Computed values

[DFT-r2SCAN] RhPt (R-3m, #166): density of states within about 0.2 eV of the Fermi level = 1.634 states/eV per atom, mean Fermi velocity = 4.371 10⁵ m/s
[PW91] WGe2 (I4/mmm), (001) surface, 8.2 Å film: density of states within about 0.2 eV of the Fermi level = 0.630 states/eV per atom
[DFT-PBEsol] rock-salt ZrN (Fm-3m), (001) surface, 20.5 Å film: density of states within about 0.2 eV of the Fermi level = 0.345 states/eV per atom
[DFT-r2SCAN] Ni2Cu3 (C2/m, #12): density of states within about 0.2 eV of the Fermi level = 0.724 states/eV per atom
[PBE+D3(BJ)] Ca2CuO2Br2 (I4/mmm, #139), two-dimensional crystal, 1L nanosheet: density of states within about 0.2 eV of the Fermi level = 0.119 states/eV per atom
[DFT-PBEsol] 1T-titanium diselenide (P-3m1, #164), two-dimensional crystal, number of layers: 2: density of states within about 0.2 eV of the Fermi level = 0.292 states/eV per atom
[optB88-vdW] WMoC (R3m, #160), (11-20) surface, 4.5-Å-thick slab: density of states within about 0.2 eV of the Fermi level = 0.999 states/eV per atom
[DFT-PBEsol] PdIn2 (I4/mmm, #139), (010) surface, 5.5-Å-thick slab (remark: doubtful): density of states within about 0.2 eV of the Fermi level = 0.390 states/eV per atom
[WC] C11b tungsten disilicide, (001) surface, 7.8-Å-thick slab: density of states within about 0.2 eV of the Fermi level = 0.635 states/eV per atom
[DFT-PBEsol] TiW3Al2C2 (P3m1, #156), (11-20) surface, 4.5-Å-thick slab: density of states within about 0.2 eV of the Fermi level = 0.726 states/eV per atom
[DFT-PBEsol] Al2CS (R-3m) (remark: doubtful): density of states within about 0.2 eV of the Fermi level = 0.041 states/eV per atom
[DFT-r2SCAN] LiZn3 (P63/mmc, #194), (0001) surface, 4.4-Å-thick slab: density of states within about 0.2 eV of the Fermi level = 0.394 states/eV per atom